compound, symmetry, system, theory, remark, result
Ag2Zn2AlGaTe6, P1, -, GGA-PBEsol, doubtful: the gap is so narrow that the bands may be inverted, reciprocal of the direction-averaged inverse hole effective mass 0.586 mₑ
tetragonal Mo4V3, I4/mmm, +0.75% biaxial strain in the (110) plane, PET-OMAD-S (machine-learned potential), -, atomic volume 14 Å³/atom
VRe2, Fd-3m, -, WC, -, DOS within ~0.2 eV of E_F 1.273 states/eV per atom; spin polarisation near the Fermi level -3.43 %; largest local spin magnetic moment μ_spin 0.859 μ_B
tetragonal SnLi2MgS4, I-42m, -, r²SCAN, -, calculated bandgap 2.8 eV
rhombohedral Ag2S3, R-3m, -, r2SCAN+D3(BJ), -, DOS within ~0.2 eV of E_F 0.442 states/eV per atom
monoclinic BiInSi2O7, C2, -, r²SCAN, -, electron band mass 1.15 mₑ
GeSnO2Cl2, P4mm, -, r²SCAN, doubtful: it includes the strain energy of another functional's geometry, E_form -1.1 eV atom⁻¹
rhombohedral Au2TeBr6, R-3, -, MACE-MPA-0+D3(BJ) (machine-learned potential), -, elastic constant C44 6.14 GPa; Poisson's ratio (Voigt–Reuss–Hill average) 0.397
C2H6Cl5TaTe, Cmc21, at 4 GPa, r2SCAN+rVV10, -, calculated bandgap 1.8 eV
hexagonal Sn2Cu2CeLa, P-6m2, -, GGA-PBEsol, -, spin polarisation near the Fermi level 38.84 %; largest local spin magnetic moment μ_spin 0.492 μ_B
eriochalcite (H4CuO2Cl2), -, -, r2SCAN+rVV10, -, largest local spin magnetic moment μ_spin 0.660 μ_B
YSc2AlN4, Pmmm, -, HSE, -, calculated bandgap 1.2 eV
tetragonal CrCs2ClBr5, I4mm, spins ferromagnetic, HSEsol, -, largest local spin magnetic moment μ_spin 2.338 μ_B
Ga4AlInN6, Cmmm, +0.8% uniaxial strain along [001], HSE, -, a 4.283 Å; b 12.69 Å; lattice parameter c 4.320 Å; calculated density 7.139 g/cc; mean nearest-neighbour distance 2.067 Å; min. Ga–1NN distance 1.993 Å
trigonal PdCoIr2Si2, P3m1, -3% biaxial strain in the (0001) plane, optB88-vdW, -, DOS within ~0.4 eV of E_F 0.648 states/eV per atom; spin polarisation near the Fermi level -29.55 %; largest local spin magnetic moment μ_spin 1.263 μ_B
triclinic C10F22, P-1, -, rVV10, -, Voigt–Reuss–Hill shear modulus 6.04 GPa; Hill-averaged Young's modulus 15.92 GPa; Poisson's ratio (Voigt–Reuss–Hill average) 0.318